Calculated properties

formula, system, method, remark, NQCC C_Q for ¹⁷O [MHz]
InGaZnO₄ in the amorphous phase, "O atom (bonded to 3 In; 3.83 Å from the defect) at an O vacancy (charge +2; the missing O was bonded to 1 In, 1 Ga and 2 Zn; nearest metals Zn at 1.9 Å, Ga at 2.4 Å, Zn at 2.5 Å, In at 2.6 Å and Ga at 3.4 Å)", LAK on r²SCAN geometries, such values missed their lab check; a learned potential made the glass; includes a lasting rearrangement of the glass, 4.55
a-InGaZnO (In:Ga:Zn = 4:1:1), "O atom (bonded to 3 In and 1 Zn; 3.21 Å from the defect) at interstitial H (charge -1; as a hydroxyl; nearest metals In at 2.4 Å, In at 2.5 Å, In at 2.8 Å, In at 2.9 Å and In at 2.9 Å)", LAK on r²SCAN geometries, "such values missed their lab check; a learned potential made the glass; it may ionize in a larger cell; metals trap two of the electrons, and in HSE06 such forms are almost never as stable as charge +1; includes a lasting rearrangement of the glass", 1.55